Computed values

compound; system; theory; result
transition state in the aqueous cleavage of the Y-O bond of Y(OH)2(H2O)-OSi(OH)3 (a cluster model of a silicate of Y) by water; "3 further explicit waters, in pure water, hydrolysis; at this point: Y-O breaks"; ωB97M-V/SMD//B3LYP-D4; "Wiberg bond order between the central Y and the leaving O 0.08; partial charge on the central Y from IAO population analysis 1.55 e; IAO atomic charge on the departing O atom -1.05 e"
transition state in the aqueous cleavage of the Y-O bond of Y(OH)F(H2O)-OY(OH)2(H2O) (a cluster model of Y2O3) by water; "3 further explicit waters, in pure water, hydrolysis; at this point: Y-O breaks"; ωB97M-V/SMD//B3LYP-D4; "Wiberg bond order between the central Y and the leaving O 0.09; partial charge on the central Y from IAO population analysis 1.55 e; IAO atomic charge on the departing O atom -0.86 e"
third transition state in the aqueous cleavage of the Y-O bond of YCl2(H2O)-OY(OH)2(H2O) (a cluster model of Y2O3) by H2O2 (keeping its O-O bond); "3 further explicit waters, etchant at 1 mol/L, a path on which the metal first binds the new group; at this point: 2 H transfers"; ωB97M-V/SMD//B3LYP-D4; "Wiberg bond order between the central Y and the leaving O 0.23; partial charge on the central Y from IAO population analysis 1.19 e; IAO atomic charge on the departing O atom -0.68 e"
the first transition state in the aqueous cleavage of the Y-O bond of YF2(H2O)-OY(OH)2(H2O) (a cluster model of Y2O3) by H2O2 (keeping its O-O bond); "3 further explicit waters, etchant at 1 mol/L, a path on which the metal first binds the new group; at this point: Y-O forms and H transfer"; ωB97M-V/SMD//B3LYP-D4; "Wiberg bond order between the central Y and the leaving O 0.42; partial charge on the central Y from IAO population analysis 1.56 e; IAO atomic charge on the departing O atom -0.85 e; Y-O Wiberg bond order (forming bond) 0.06"
intermediate in the aqueous cleavage of the Y-O bond of YF2(H2O)-OY(OH)2(H2O) (a cluster model of Y2O3) by HF with H3O⁺; "3 further explicit waters, etchant at 1 mol/L, its parts already together, a path on which the metal first binds the new group; at this point: with the bond whole and a new group other than water on the metal"; ωB97M-V/SMD//B3LYP-D4; "Wiberg bond order between the central Y and the leaving O 0.39; partial charge on the central Y from IAO population analysis 1.49 e; IAO atomic charge on the departing O atom -0.83 e"
fourth intermediate in the aqueous cleavage of the Y-O bond of Y(OH)2(H2O)-OY(OH)2(H2O) (a cluster model of Y2O3) by H3PO4; "3 further explicit waters, etchant at 1 mol/L, a path on which the metal first binds the new group; at this point: with the bond whole and a new group other than water on the metal"; ωB97M-V/SMD//B3LYP-D4; "Wiberg bond order between the central Y and the leaving O 0.46; partial charge on the central Y from IAO population analysis 1.47 e; IAO atomic charge on the departing O atom -0.83 e"
Y2O3 model cluster Y(OH)2(H2O)-OY(OH)2(H2O) at the second intermediate of its yttrium–oxygen bond cleavage by H3PO4 in aqueous medium; "3 further explicit waters, etchant at 1 mol/L, a path on which the metal first binds the new group; at this point: with the bond whole and a new group other than water on the metal"; ωB97M-V/SMD//B3LYP-D4; "Wiberg bond order between the central Y and the leaving O 0.46; partial charge on the central Y from IAO population analysis 1.39 e; IAO atomic charge on the departing O atom -0.82 e"
the second transition state in the aqueous cleavage of the Y-O bond of Y(OH)F(H2O)-OY(OH)2(H2O) (a cluster model of Y2O3) by HF; "3 further explicit waters, etchant at 1 mol/L, a path on which the metal first binds the new group; at this point: 2 H transfers"; ωB97M-V/SMD//B3LYP-D4; "Wiberg bond order between the central Y and the leaving O 0.21; partial charge on the central Y from IAO population analysis 1.51 e; IAO atomic charge on the departing O atom -0.69 e"
transition state in the aqueous cleavage of the Y-O bond of Y(OH)F(H2O)-OY(OH)2(H2O) (a cluster model of Y2O3) by OH⁻; "3 further explicit waters, etchant at 1 mol/L, hydrolysis; at this point: Y-O breaks"; ωB97M-V/SMD//B3LYP-D4; "Wiberg bond order between the central Y and the leaving O 0.07; partial charge on the central Y from IAO population analysis 1.48 e; IAO atomic charge on the departing O atom -0.89 e"
second intermediate in the aqueous cleavage of the Y-O bond of YCl2(H2O)-OY(OH)2(H2O) (a cluster model of Y2O3) by H2O2 (keeping its O-O bond); "3 further explicit waters, etchant at 1 mol/L, a path on which the metal first binds the new group; at this point: with the bond whole and a new group other than water on the metal"; ωB97M-V/SMD//B3LYP-D4; "Wiberg bond order between the central Y and the leaving O 0.36; partial charge on the central Y from IAO population analysis 1.18 e; IAO atomic charge on the departing O atom -0.82 e"
third transition state in the aqueous cleavage of the Y-O bond of YF2(H2O)-OY(OH)2(H2O) (a cluster model of Y2O3) by F⁻; "3 further explicit waters, etchant at 1 mol/L, a path on which the metal first binds the new group; at this point: Y-O breaks"; ωB97M-V/SMD//B3LYP-D4; "Wiberg bond order between the central Y and the leaving O 0.09; partial charge on the central Y from IAO population analysis 1.56 e; IAO atomic charge on the departing O atom -0.70 e"
the second intermediate in the aqueous cleavage of the Y-O bond of YCl2(H2O)-OY(OH)2(H2O) (a cluster model of Y2O3) by H3PO4; "3 further explicit waters, etchant at 1 mol/L, a path on which the metal first binds the new group; at this point: with the bond whole and a new group other than water on the metal"; ωB97M-V/SMD//B3LYP-D4; "Wiberg bond order between the central Y and the leaving O 0.21; partial charge on the central Y from IAO population analysis 1.23 e; IAO atomic charge on the departing O atom -0.67 e"
second transition state in the aqueous cleavage of the Y-O bond of YF2(H2O)-OY(OH)2(H2O) (a cluster model of Y2O3) by H2O2 (keeping its O-O bond); "3 further explicit waters, etchant at 1 mol/L, a path on which the metal first binds the new group; at this point: Y-O forms and Y-O breaks"; ωB97M-V/SMD//B3LYP-D4; "Wiberg bond order between the central Y and the leaving O 0.07; partial charge on the central Y from IAO population analysis 1.61 e; IAO atomic charge on the departing O atom -0.86 e; Y-O Wiberg bond order (forming bond) 0.30"
second TS of F⁻-induced Y–O bond scission in aqueous YF2(H2O)-OY(OH)2(H2O) (a molecular model of Y2O3); "3 further explicit waters, etchant at 1 mol/L, a path on which the metal first binds the new group; at this point: 2 H transfers"; ωB97M-V/SMD//B3LYP-D4; "Wiberg bond order between the central Y and the leaving O 0.27; partial charge on the central Y from IAO population analysis 1.48 e; IAO atomic charge on the departing O atom -0.76 e"
second intermediate in the aqueous cleavage of the Y-O bond of Y(OH)2(H2O)-OY(OH)2(H2O) (a cluster model of Y2O3) by HF with H3O⁺; "3 further explicit waters, etchant at 1 mol/L, its parts already together, a path on which the metal first binds the new group; at this point: with the bond whole and a new group other than water on the metal"; ωB97M-V/SMD//B3LYP-D4; "Wiberg bond order between the central Y and the leaving O 0.21; partial charge on the central Y from IAO population analysis 1.53 e; IAO atomic charge on the departing O atom -0.68 e; Wiberg bond index (WBI) for the new Y-F bond 0.66"